Simulation summary

rev-vdW-DF2 gives RuOF* → RuO* + F* on Ru(0001) precovered with 5.9 N/nm² (1.02 nm² surface supercell) (remark: this method missed its lab check on clean surfaces' barriers; the barrier may be too high, as the path starts above the reactants' lowest state) an activation barrier from the adsorbed reactant of 1.03 eV, a reverse activation barrier from the separately adsorbed products of 1.24 eV and an energy of the transition state less that on the clean surface, both relative to the gas of 1.23 eV.

RPBE//rev-vdW-DF2 gives the reaction cyclo[CCHCHCHCH]* → cyclo[CCCHCHCH]* + H* on Mo(110) an activation barrier from the adsorbed reactant of 0.60 eV.

rev-vdW-DF2 gives acac loss from adsorbed Ir(C2H4)(acac), giving Ir(C2H4)* + acac*, on Ir(211) (acac: acetylacetonate) (remark: this method missed its lab check) an activation barrier from the adsorbed reactant of 0.40 eV.

RPBE//rev-vdW-DF2 predicts that PO_ads → O_ads + P_ads on the (211) surface of rhodium has an activation barrier from the adsorbed reactant of 1.06 eV.

optB88-vdW//rev-vdW-DF2 predicts that the reaction RuCp2* → Ru(cyclo[CCHCHCHCH])(Cp)* + H* on Al-terminated RuAl(100) (remark: the same calculation in rev-vdW-DF2 missed its lab check; the barrier may be too low, as DFT didn't follow the whole path) has an activation barrier from the adsorbed reactant of 0.99 eV and an energy of the transition state relative to the gas-phase reactant of 0.34 eV.

optB88-vdW//rev-vdW-DF2 predicts that the reaction C2H6* → 2 CH3* on Al-terminated Al3Ti(110) (remark: the same calculation in rev-vdW-DF2 missed its lab check) has an activation barrier from the adsorbed reactant of 2.67 eV and an energy of the transition state relative to the gas-phase reactant of 2.42 eV.